Calculations on zinc-blende Sn<sub>0.5</sub>Ge<sub>0.5</sub> with r2SCAN yield an average volume per atom of 28.8 Å3/atom.

Calculations on Sr3ScFeO6 (space group R-3c) with r2SCAN yield a maximum site-projected spin moment of 4.060 μB.